DFT results

Compound	Symmetry	System	Functional	Result
3R-gallium monoselenide	-	-1% uniaxial strain along [1-100]	DFT (LDA)	energy relative to the unstrained structure 0.730 meV atom⁻¹; uniaxial stress (tension positive) -0.927 GPa
intermetallic ZrMg5	P2/m	-	DFT-r2SCAN	theoretical density 2.653 g/cm^3; average nearest-neighbour interatomic distance 3.057 angstrom; average nearest-neighbor distance around Zr (CN = 12) 3.154 angstrom